{"compound": "hexagonal rubidium graphite (RbC8)", "space_group": "P6/mmm, no. 191", "method": "GGA-PBE", "V/N [Å³ per atom]": 13.9}
{"compound": "cubic MgZnIn4S8", "space_group": "F-43m, no. 216", "method": "GGA-PBE", "V/N [Å³ per atom]": 22.6}
{"compound": "cubic GeC7", "space_group": "P-43m, no. 215", "method": "MACE-MPA-0 (machine-learned potential)", "V/N [Å³ per atom]": 7.1}
{"compound": "tetragonal MgHf2N3I", "space_group": "P4/mmm, no. 123", "method": "PW91", "V/N [Å³ per atom]": 15.3}
{"compound": "tetragonal Si2GeC", "space_group": "P-4m2, no. 115", "method": "PET-OMat-S (machine-learned potential)", "V/N [Å³ per atom]": 15.3}
{"compound": "monoclinic Ti2PtNiSi2", "space_group": "P21/m, no. 11", "method": "MACE-MPA-0 (machine-learned potential)", "V/N [Å³ per atom]": 14.2}
{"compound": "monoclinic In5GaSe5S", "space_group": "Cm, no. 8", "method": "PBE+D3(BJ)", "V/N [Å³ per atom]": 27.9}
{"compound": "monoclinic Li2ScTaS4", "space_group": "P2/m, no. 10", "method": "PET-OMAD-S (machine-learned potential)", "V/N [Å³ per atom]": 16.3}